Simulation summary

At the HSE06 level, a Cu₂NiO₃(100) slab in #59 (5.9 Å film) (remark: not the ground state) shows a total magnetic moment per atom of 0.67 μB per atom.
According to LDA, NbO in Pm-3m has a near-Fermi-level density of states (DOS, window half-width ≈ 0.4 eV) of 0.419 states/eV per atom.
At the MVS level, the neutral Si vacancy (6-fold site) in Co₆ZrSi₄ in #187 (33-atom cell) shows a near-Fermi-level density of states (DOS, window half-width ≈ 0.4 eV) of 0.766 states/eV per atom, a near-E_F spin polarization of -30.49 %, a net spin magnetisation per cell of 10.7 Bohr magnetons and a largest atomic spin magnetic moment of 1.501 Bohr magnetons.
At the PBEsol level, CuAu2Te4 in C2/m shows a Debye temperature Θ_D from the average sound velocity of 174.9 K.